Calculated properties

r²SCAN gives the V_Al–Br complex in rhodium aluminide [Pm-3m, cubic] (Br neighbouring 8 Rh and 6 Al, vacancy creation included, Br from HBr precursor giving off H<sub>2</sub>, Al removed to its elemental phase) (remark: not checked against measurements) a dissolution energy neglecting zero-point vibrations of 6.33 eV and a zero-point-corrected energy of solution ΔE<sub>sol</sub> of 6.32 eV.
HSE06 on r2SCAN geometries predicts that an In atom (bonded to 6 O; 3.48 Å from the defect) at an O vacancy holding one H (charge -1; as H on metal; the missing O was bonded to 2 In and 2 Ga; nearest metals Ga at 1.8 Å, In at 2.3 Å, In at 2.6 Å, Ga at 3.4 Å and Ga at 3.5 Å) in amorphous In-Ga oxide (In:Ga = 3:1) (remark: such values missed their lab check, which had only other elements; a learned potential made the glass; the structure isn't a minimum in HSE06; it may ionize in a larger cell; metals trap two of the electrons, and in HSE06 such forms are almost never as stable as charge +1; includes a lasting rearrangement of the glass) has an indium-115 quadrupolar coupling C_Q of 72 MHz.
CCSD(T)//ωB97X-D3(BJ) gives the gas-phase ion-pair formation e⁻ + V(NMe2) → V⁻ + NMe2⁺ (rearranged) + e⁻ (remark: not checked against measurements) an E<sub>th</sub> (thermochemical, 0 K) of 8.34 eV.
r2SCAN ΔSCF gives a calcium–hafnium defect pair (Ca<sub>Al</sub>–Hf<sub>Al</sub>) in sapphire (aluminium oxide) (charge 0, atom: Hf with 6 O at 2.01 to 2.06 Å, part of the defect) (remark: such values missed their lab check, which had only other elements; the frozen core may make Hf's shifts 10 to 20% too large) a Hf 4f core-level binding energy shift relative to substitutional Hf on the Al site in charge state +1 of -0.69 eV, an initial-state component of the Hf 4f XPS chemical shift, referenced to hafnium substituting for aluminum in the +1 charge state of -0.68 eV and a final-state component of the Hf 4f CLS (vs. Hf_Al with q = +1) of -0.01 eV.